* bare W(110) versus 4H-SiC(0001), with one OH on each top Si atom, initial uptake of tetrakis(dimethylamido)hafnium after the inhibitor aniline (100 Pa; a layer with a one-molecule gap in each cell wherever it stays), precursor at 10 Pa: transition-state theory on rev-vdW-DF2//r2SCAN+rVV10 (no better than guessing on published processes) (remark: this method missed its lab check on sticking probabilities; first steps on ideal surfaces, not a film's selectivity; this approach missed its lab check on selectivity; uptake on W(110) may be too high; uptake on hydroxylated SiC may be too high) log10 of the uptake rate on W(110) over that on hydroxylated SiC (150 °C) 1.1, log10 of the uptake rate on W(110) over that on hydroxylated SiC (250 °C) 3.1, log10 of the uptake rate on W(110) over that on hydroxylated SiC (350 °C) 4.4